Computed values

## ordered Si₀.₅Ge₀.₅ (Imm2), (100) face, 3.9 Å film, hydrogen-capped
GGA-PBE results
remark: doubtful: it includes the strain energy of another functional's geometry
surface energy relative to the bulk and H2 molecules: 0.113 J/m²

## 3C-SiC (F-43m), (110) surface, 9.3 Å film, hydrogen-capped
DFT-LDA results
remark: doubtful: it includes the strain energy of another functional's geometry
surface energy relative to the bulk and H2 molecules: -0.181 J/m²